DFT results

1. NbOI2-type NbOClI monolayer with Cl-bridged metal dimers (Cl and I alternating on the bridges), polar input structure, geometry optimized: r2SCAN+rVV10 (remark: not checked against measurements) lattice parameter along the M–O–M chain direction 3.876 angstrom, lattice constant along the halide-bridged axis 7.177 angstrom, thickness from atomic positions (z_max − z_min) 3.92 angstrom, metal dimerisation, long minus short metal-metal distance across the halogen bridges 1.310 angstrom, 2D polarization (in-plane) 119 pC/m, cation effective charge over the full polar displacement 9.8 e